According to DFT (LDA), CsKGe2I6 in R3m, no. 160 (remark: doubtful: the cell and its end members may not have kept one structure) has an energy of mixing ΔE_mix (reference states: CsGeI3 and KGeI3, both in space group R3m) of 0.844 meV/atom.